Computed values

Within DFT (r2SCAN), HfTiMoAg (P4mm) is found to have an average DOS within approximately ±0.2 eV of the Fermi level of 0.769 states/eV per atom and a mean Fermi speed of 3.898 10⁵ m/s.
Na3Li2InO4 (C2, no. 5) was studied in GAM, where its electron effective mass equals 0.40 mₑ.
Hf2CrN3 (Immm, no. 71) (+1.5% (001) biaxial strain) was studied in DFT (PBEsol), where its minimum optical phonon frequency ω_min at the Γ point (imaginary modes negative) equals 134.0 cm^-1.
Lu2OSeF2 (R-3m, no. 166) was studied in SevenNet-l3i5 (machine-learned potential), where its minimum optical phonon frequency ω_min at the Γ point (imaginary modes negative) equals 45.73 cm^-1.